Computed values

HSE06 run on Pd(001)/GaAs(001) contact with Pt substituted for Pd at the interface, 1.56·10¹⁴ at./cm² (remark: this method puts another site lower; an idealized interface; the same calculation in r2SCAN failed its lab check on Si and Ge) finished: energy on the substitutional site in the first atomic layer of Pd relative to the main interface site = 0.00 eV, energy at the substitutional site in the second Pd atomic layer relative to the main interface site = -0.06 eV, energy on the substitutional site in the interior of Pd relative to the main interface site = -0.13 eV
HSE06 run on Nb-for-Ni substitution at the NiSi/Si interface, NiSi(010) ∥ Si(001), 1.69·10¹⁴ at./cm² (remark: a lone dopant may differ; an idealized interface; the same calculation in r2SCAN failed its lab check) finished: energy at the Ni site in the second atomic layer of NiSi relative to the main interface site = 0.00 eV, ΔE (substituting for Ni in bulk NiSi, relative to the main interface site) = 1.08 eV
HSE06 run on Ni substituting for Pt at the PtSi(001)/Si(001) interface, 0.84·10¹⁴ at./cm² (remark: another sort of site lies lower; an idealized interface; the same calculation in r2SCAN failed its lab check) finished: interfacial interstitial energy relative to the main interface site = -0.17 eV, energy on the Pt site in the fourth atomic layer of PtSi relative to the main interface site = -0.04 eV, ΔE (substituting for Pt in bulk PtSi, relative to the main interface site) = 0.06 eV
r2SCAN run on antimony occupying Ge or Si lattice sites at the interface of Si₀.₅Ge₀.₅ on (001)-oriented silicon, 1.69·10¹⁴ at./cm² (remark: the alloy is an ordered stand-in) finished: energy on the substitutional site in the interior of Si relative to the main interface site = -0.01 eV, energy at the substitutional site in the sixth Si atomic layer relative to the main interface site = 0.00 eV, energy difference ΔE (substitutional site in the 3rd Si atomic plane minus main interfacial site) = 0.00 eV, energy at the substitutional site in the second Si atomic layer relative to the main interface site = 0.02 eV, energy on the substitutional site in the first atomic layer of Si relative to the main interface site = 0.01 eV, energy at the Ge site in the second atomic layer of Si₀.₅Ge₀.₅ relative to the main interface site = 0.02 eV
r2SCAN run on selenium occupying Ge or Si lattice sites at the interface of Si₀.₅Ge₀.₅ on (001)-oriented silicon, 1.69·10¹⁴ at./cm² (remark: the alloy is an ordered stand-in) finished: ΔE (substituting for Si in bulk Si₀.₅Ge₀.₅, relative to the main interface site) = 0.14 eV, ΔE (substituting for Ge in bulk Si₀.₅Ge₀.₅, relative to the main interface site) = 0.05 eV
r2SCAN run on Sb substituting for Si at the Si(001)/SiO₂ interface (rough model), 1.69·10¹⁴ at./cm² (remark: energies inside the oxide are probably several eV too high; an idealized interface; this method failed its lab check) finished: ΔE (substituting for Si in bulk SiO₂, relative to the main interface site) = 5.52 eV, ΔE (substituting for O in bulk SiO₂, relative to the main interface site) = 1.12 eV
HSE06 run on Tl in place of Si at the interface of GaP on Si(001), 1.69×10¹⁴ per cm² finished: energy on the substitutional site in the interior of Si relative to the main interface site = 0.70 eV, energy on the substitutional site in the first atomic layer of Si relative to the main interface site = 0.00 eV
r2SCAN run on Zn in place of In at the interface of TiN(001) on InP(001), 1.43×10¹⁴ per cm² (remark: a nearly equal site gives another shift; an idealized interface; this method failed its lab check on Si and Ge) finished: ΔE (substituting for In in bulk InP, relative to the main interface site) = 0.52 eV, ΔE (replacing In in InP atomic layer 6, with respect to the main interface site) = 0.32 eV, energy on the In site in the fourth atomic layer of InP relative to the main interface site = 0.05 eV, energy at the In site in the second atomic layer of InP relative to the main interface site = 0.00 eV
HSE06 run on W-for-Ti substitution at the TiSi/Si interface, TiSi(001) ∥ Si(111), 1.95·10¹⁴ at./cm² (remark: the contact is strongly strained; an idealized interface; the same calculation in r2SCAN failed its lab check) finished: energy at the Ti site in the second atomic layer of TiSi relative to the main interface site = 0.00 eV, E_rel (replacing Ti, TiSi atomic layer 3, ref. main interface site) = 0.15 eV, ΔE (substituting for Ti in bulk TiSi, relative to the main interface site) = 0.26 eV
r2SCAN run on Ge in place of Al or Ga at the interface of Al0.25Ga0.75N on GaN(0001), 2.85×10¹⁴ per cm² finished: ΔE (substituting for Al in bulk Al₀.₂₅Ga₀.₇₅N, relative to the main interface site) = 0.03 eV
HSE06 run on Zr-for-Ni substitution at the NiSi/Si interface, NiSi(100) ∥ Si(111), 1.3·10¹⁴ at./cm² (remark: another sort of site lies lower; the contact is strongly strained; an idealized interface; the same calculation in r2SCAN failed its lab check) finished: energy at the Si site in the second atomic layer of NiSi relative to the main interface site = -0.44 eV, energy on the Ni site in the fourth atomic layer of NiSi relative to the main interface site = 0.00 eV, ΔE (substituting for Ni in bulk NiSi, relative to the main interface site) = 1.27 eV
r2SCAN run on WSi₂(110)/Si(001) interface with N substituted for Si, 1.12·10¹⁴ at./cm² (remark: another sort of site lies lower; an idealized interface; this method failed its lab check) finished: energy on the substitutional site in the first atomic layer of Si relative to the main interface site = 0.00 eV, relative energy when substituting for Si in the first WSi₂ atomic layer (main interface site = 0) = 0.19 eV, ΔE (interstitial in WSi₂ interior minus main interface site) = 2.97 eV, ΔE (substituting for Si in bulk WSi₂, relative to the main interface site) = 3.29 eV, ΔE (substituting for W in bulk WSi₂, relative to the main interface site) = 2.98 eV
r2SCAN run on Fe substituting for Al, Ga or In at the In₀.₅Al₀.₅As/In₀.₅Ga₀.₅As(001) interface, 1.44·10¹⁴ at./cm² finished: ΔE (substituting for In in bulk In₀.₅Ga₀.₅As, relative to the main interface site) = 0.05 eV, ΔE (substituting for Ga in bulk In₀.₅Ga₀.₅As, relative to the main interface site) = -0.01 eV, energy on the Ga site in the eighth atomic layer of In₀.₅Ga₀.₅As relative to the main interface site = -0.01 eV, energy on the In site in the fourth atomic layer of In₀.₅Ga₀.₅As relative to the main interface site = 0.05 eV, energy on the Ga site in the fourth atomic layer of In₀.₅Ga₀.₅As relative to the main interface site = 0.00 eV, energy at the Ga site in the second atomic layer of In₀.₅Ga₀.₅As relative to the main interface site = 0.01 eV
r2SCAN run on Cl_i at the PtSi(110)/Si(111) interface, 1.3·10¹⁴ at./cm² (remark: another sort of site lies lower; a lone dopant may differ; an idealized interface; this method failed its lab check) finished: ΔE (interstitial in Si bulk minus main interface site) = 2.62 eV, interfacial interstitial energy relative to the main interface site = 0.00 eV, relative energy when substituting for Si in the first PtSi atomic layer (main interface site = 0) = -0.27 eV, ΔE (substituting for Si in bulk PtSi, relative to the main interface site) = 3.00 eV, ΔE (interstitial in PtSi interior minus main interface site) = 5.04 eV, ΔE (substituting for Pt in bulk PtSi, relative to the main interface site) = 3.07 eV
r2SCAN run on Ge/Si(110) heterojunction with Cu incorporated interstitially at the interface, 1.59·10¹⁴ at./cm² (remark: another sort of site lies lower) finished: ΔE (interstitial in Si bulk minus main interface site) = -0.03 eV, interfacial interstitial energy relative to the main interface site = 0.00 eV, energy at the substitutional site in the second Ge atomic layer relative to the main interface site = -0.26 eV, ΔE (interstitial in Ge bulk minus main interface site) = 0.45 eV, energy on the substitutional site in the interior of Ge relative to the main interface site = -0.38 eV
HSE06 run on In_Si substitutional defect at the Si(001)-SiO₂ interface, graded-interface model, 1.69·10¹⁴ at./cm² (remark: energies inside the insulator are largely the cost of charging the slab; a lone dopant may differ; an idealized interface; this method failed its lab check) finished: energy on the substitutional site in the interior of Si relative to the main interface site = 0.42 eV, energy difference ΔE (substitutional site in the 3rd Si atomic plane minus main interfacial site) = 0.16 eV, energy at the substitutional site in the second Si atomic layer relative to the main interface site = 0.00 eV